DFT results

gas-phase negative ion formation via e⁻ + CrOBr → CrBr + O⁻ was studied in r2SCAN-D4//ωB97X-D3(BJ) (remark: not checked against measurements), where its 0 K thermochemical limit for the reaction equals 3.70 eV. the gas-phase ion-pair formation e⁻ + BMe2(O2CH) → BMe2⁺ + O2CH⁻ + e⁻ was studied in ωB97M-V//ωB97X-D3(BJ) (remark: not checked against measurements), where its 0 K thermochemical limit for the reaction equals 8.16 eV. Within PBE0-D3(BJ)//ωB97X-D3(BJ), the gas-phase dissociative electron attachment e⁻ + MgFCl → MgF⁻ + Cl (remark: not checked against measurements) is found to have a 0 K thermochemical limit for the reaction of 3.28 eV. the gas-phase EI fragmentation CHFBr + e⁻ → [CHBr]⁺ + F + 2e⁻ was studied in CCSD(T)//ωB97X-D3(BJ) (remark: not checked against measurements), where its 0 K thermochemical limit for the reaction equals 13.71 eV. Within ωB97M-V//ωB97X-D3(BJ), the gas-phase dissociative electron attachment e⁻ + APTES → CH3CH2OSi(OCH2CH3)CH2CH2CH2NH2⁻ + OEt (parent molecule: (3-aminopropyl)triethoxysilane) (remark: not checked against measurements; a structure keeps a stray imaginary mode) is found to have a 0 K thermochemical limit for the reaction of 3.82 eV. Within CCSD(T)//ωB97X-D3(BJ), the gas-phase dissociative ionization e⁻ + InMe(NMe3) → In(NMe3)⁺ + CH3 + 2 e⁻ (remark: not checked against measurements) is found to have a 0 K thermochemical limit for the reaction of 7.03 eV. Within ωB97M-V//ωB97X-D3(BJ), the gas-phase dissociative ionization e⁻ + SnH3(NEt2) → SnH3⁺ + NEt2 + 2 e⁻ (remark: not checked against measurements) is found to have a 0 K thermochemical limit for the reaction of 10.06 eV. Within PBE0-D3(BJ)//ωB97X-D3(BJ), the gas-phase dissociative ionization e⁻ + Mg(tBu)Cl → Mg(tBu) + Cl⁺ + 2 e⁻ (remark: not checked against measurements) is found to have a 0 K thermochemical limit for the reaction of 17.62 eV. Within ωB97M-V//ωB97X-D3(BJ), the gas-phase ion-pair formation e⁻ + SeCl(OEt) → Se(OEt)⁺ + Cl⁻ + e⁻ (remark: not checked against measurements) is found to have a 0 K thermochemical limit for the reaction of 7.61 eV. the gas-phase dissociative electron attachment e⁻ + CH2Br → CH2⁻ + Br was studied in r2SCAN-D4//ωB97X-D3(BJ) (remark: not checked against measurements), where its 0 K thermochemical limit for the reaction equals 2.87 eV. Within r2SCAN-D4//ωB97X-D3(BJ), the gas-phase dissociative electron attachment e⁻ + SiMe3(OEt) → SiMe3⁻ + OEt (remark: not checked against measurements; a structure keeps a stray imaginary mode) is found to have a 0 K thermochemical limit for the reaction of 4.00 eV. Within CCSD(T)//ωB97X-D3(BJ), the gas-phase dissociative ionization e⁻ + Ga(OAc) → Ga + OAc⁺ (rearranged) + 2 e⁻ (remark: not checked against measurements) is found to have a 0 K thermochemical limit for the reaction of 12.41 eV. InH2⁻ formation through loss of neutral NH3 in DEA to gaseous InH2(NH3) was studied in r2SCAN-D4//ωB97X-D3(BJ) (remark: not checked against measurements), where its 0 K thermochemical limit for the reaction equals -0.69 eV. Within B2GP-PLYP-D3(BJ)//ωB97X-D3(BJ), the gas-phase dissociative ionization e⁻ + MgCl(NEt2) → Mg(NEt2) + Cl⁺ + 2 e⁻ (remark: not checked against measurements) is found to have a 0 K thermochemical limit for the reaction of 17.75 eV. Within ωB97M-V//ωB97X-D3(BJ), the gas-phase EI fragmentation WH2F3 + e⁻ → [WH2F2]⁺ + F + 2e⁻ (remark: not checked against measurements) is found to have a 0 K thermochemical limit for the reaction of 13.02 eV. the appearance of O⁺ from gaseous SOCl under electron impact (co-products: SCl + 2 e⁻) was studied in PBE0-D3(BJ)//ωB97X-D3(BJ) (remark: not checked against measurements), where its 0 K thermochemical limit for the reaction equals 18.63 eV. Within r2SCAN-D4//ωB97X-D3(BJ), the gas-phase dissociative ionization e⁻ + HfCl2(OtBu) → HfCl2 + OtBu⁺ (rearranged) + 2 e⁻ (remark: not checked against measurements) is found to have a 0 K thermochemical limit for the reaction of 11.40 eV. Within r2SCAN-D4//ωB97X-D3(BJ), the gas-phase dissociative electron attachment e⁻ + SiO → Si + O⁻ (remark: not checked against measurements) is found to have a 0 K thermochemical limit for the reaction of 6.55 eV. the gas-phase dissociative ionization e⁻ + Hf(OMe)4(PH3) → Hf(OMe)3(PH3)⁺ + OCH3 + 2 e⁻ was studied in ωB97M-V//ωB97X-D3(BJ) (remark: not checked against measurements), where its 0 K thermochemical limit for the reaction equals 9.49 eV. the gas-phase dissociative ionization e⁻ + SeH(OtBu) → Se(OtBu)⁺ + H + 2 e⁻ was studied in CCSD(T)//ωB97X-D3(BJ) (remark: not checked against measurements), where its 0 K thermochemical limit for the reaction equals 11.19 eV. the gas-phase dissociative ionization e⁻ + WMe4 → WMe3 + CH3⁺ + 2 e⁻ was studied in PBE0-D3(BJ)//ωB97X-D3(BJ) (remark: not checked against measurements), where its 0 K thermochemical limit for the reaction equals 12.92 eV. Within CCSD(T)//ωB97X-D3(BJ), the ionizing electron–SiF3(NH3) collision in the gas phase that yields the SiF3 cation, a neutral NH3 fragment and 2 free electrons (remark: not checked against measurements) is found to have a 0 K thermochemical limit for the reaction of 9.47 eV. the gas-phase dissociative electron attachment e⁻ + SiMe2(CF3) → SiMe(CF3) + CH3⁻ was studied in ωB97M-V//ωB97X-D3(BJ) (remark: not checked against measurements), where its 0 K thermochemical limit for the reaction equals 2.54 eV. Within B2GP-PLYP-D3(BJ)//ωB97X-D3(BJ), gas-phase SH⁺ formation via e⁻ + Sn(SH)2 → Sn(SH) + SH⁺ + 2e⁻ (remark: not checked against measurements) is found to have a 0 K thermochemical limit for the reaction of 13.40 eV.